Calculated properties

a search for hops corrected in HSE06 (with a learned potential, which alone relaxed some or all structures) gives Li$_2$MnO$_2$ (Ibca, orthorhombic) (ion: Li, by: vacancy, directions: 3) a migration barrier for Li by vacancies in all three directions, by HSE06 of 0.55 eV.